First-principles data

compound, space group, system, theory, remark, result, experiment
ZnxMn1−xS (x = 0.75), F-43m, random-alloy phase, r2SCAN meta-GGA, -, average volume per atom 20 A^3/atom, -
BaCuScSeS2, Cmcm, "(011) surface, ending in Cu over SeS", r2SCAN meta-GGA, -, occupied surface-state energy referenced to the valence band top 0.44 eV; directionally averaged tensile surface stress 1.0 N/m, -
2H-molybdenum sulfoselenide, -, H in an interstitial position (H_i), HSE06 hybrid DFT, -, (+1/0) thermodynamic transition level above the valence band edge 0.94 eV; (+1/0) thermodynamic transition level below the conduction band edge 0.42 eV, -
magnesium monoxide, -, Co in an interstitial position (Co_i), DD-RSH-CAM, further charges may be stable, ZPL energy for hole capture by the +1 charge state 5.05 eV; Franck-Condon shift d_FC for capture of a hole by a center of charge +1 1.57 eV; mean phonon energy of the q → q + 1 hole-capture transition with q = +1 65 meV; classical hole capture barrier from the configuration coordinate diagram (initial charge +1) 1.93 eV; emission maximum assuming radiative hole capture by a center of charge +1 3.48 eV; luminescence band width at 300 K for capture of a hole by the defect with charge +1 0.82 eV, -
Pd8Al21 intermetallic, I4_1/a, "(110) surface, terminated by 2 Al (out of 3 Al) over Pd", r2SCAN meta-GGA, -, electron work function 4.4 eV, -
ordered Hf0.5Zr0.5O2, Pc, "complex formed by a Sc-for-Hf substitution and a Sc-for-Hf substitution (Sc_Hf–Sc_Hf), chemically ordered alloy", r2SCAN meta-GGA, -, metastable (0/-1) thermodynamic transition level above the valence band edge 0.61 eV; metastable (-1/-2) thermodynamic transition level above the valence band edge 0.36 eV, -
alpha-quartz SiO2, P3221, C on O's site next to interstitial F, HSE06 hybrid DFT, C_O–F_i(-3) can rearrange into a lower defect; C_O–F_i(-3) may not be converged; C_O–F_i can rearrange into a lower defect; F_i can rearrange into a lower defect, pairing energy for C_O′′ + F_i′ -> (C_O-F_i)′′′ (energy cost of separating the pair) -0.83 eV, -
strontium metasilicate, Pm-3m, "Si interstitial (Si_i), under the most favorable growth conditions for the defect", r2SCAN with HSE06 band edges, further charges may be stable, ΔE_f(q = +4) with the Fermi energy at the VBM -3.49 eV; ΔE_f(q = +2) with the Fermi energy at the VBM -0.08 eV; ΔE_f(q = +1) with the Fermi energy at the VBM 4.59 eV; ΔE_f(q = 0) with the Fermi energy at the VBM 9.29 eV, -
potassium silver antimonide (K2AgSb), Cmcm, "Ba-for-K substitution (Ba_K), under the most favorable growth conditions for the defect", r2SCAN+rVV10 with HSE06 band edges, -, ΔE_f(q = +1) with the Fermi energy at the VBM -0.46 eV; ΔE_f(q = 0) with the Fermi energy at the VBM 1.18 eV, -
Al4GeO8 (001) surface, C2/m, "terminated by O over Al, from the bulk band edges", r2SCAN meta-GGA, -, VBM depth below vacuum 8.4 eV, -
A15 trivanadium silicide (110) surface, -, terminated by half a plane of V over V and Si, r2SCAN meta-GGA, -, directionally averaged tensile surface stress 0.1 N/m, -
10H-carborundum (10-10) surface, P3m1, "terminated by Si2C2 (out of Si3C3) over Si4C4, from the bulk band edges", r2SCAN meta-GGA, -, E_vac − E_CBM 3.5 eV, "SiC (6H, P63mc): electron affinity 3.45 eV"
lead tin telluride (Pb3SnTe4), Pm-3m, -, r2SCAN+rVV10, -, E above hull 5 meV atom⁻¹; atomization energy per atom 3.28 eV/atom; density ρ 7.72 g/cm^3; E_form (SOC) -0.362 eV/atom, -
Co2GaAl, Fm-3m, "(100) surface, ending in 2 Co over GaAl", r2SCAN meta-GGA, -, electron work function 4.2 eV, -
half-Heusler HfNiSn, F-43m, B on Sn's site, HSE06 hybrid DFT, -, (0/-1) thermodynamic transition level above the valence band edge 0.03 eV; (0/-1) thermodynamic transition level below the conduction band edge 0.43 eV, -
La2PbAt2, P-3m1, -, r2SCAN+rVV10, -, energy per unit area required to peel a layer from the bulk 12.9 meV Å⁻²; per-atom exfoliation energy 49 meV atom⁻¹; exfoliation energy relative to a lower-energy bulk stacking 13.3 meV Å⁻², -